Computed values

Task: estimate the HSE06 result for a complex of an O vacancy and a Cl-for-O substitution in monoclinic zirconia [P2_1/c, #14] (charge -2, spin 1/2, on the O site with 4 Zr at a mean 2.21 Å and the O site with 3 Zr at a mean 2.09 Å, about C1 symmetry, nucleus: Zr with 6 O at 2.08 to 2.28 Å, 3.28 Å from the atom with the most spin) (remark: hardly checked against measurements for such a metal; the orbital term is left out, and may be large; the isotropic part lacks core polarization).
Answer: b(⁹¹Zr) (axial hf coupling, A∥ = a + 2b) 4.31 MHz

Task: estimate the PBEsol on HSE06 geometries result for C on O's site in HfZrO4 [Pc] (polar orthorhombic phase, Hf and Zr in alternate (001) planes, charge +3, spin 1/2, on the O site with 2 Hf and 2 Zr at a mean 2.19 Å, about C1 symmetry, nucleus: Zr with 6 O at 2.06 to 2.19 Å and 1 C at 2.32 Å, 2.32 Å from the atom with the most spin) (remark: the isotropic part lacks core polarization).
Answer: b(⁹¹Zr) (axial hf coupling, A∥ = a + 2b) -5.71 MHz